DFT results

1. MgCd2SeTe2 in Cm: PET-OMAD-S (machine-learned potential) volume per atom 31.7 Å³ per atom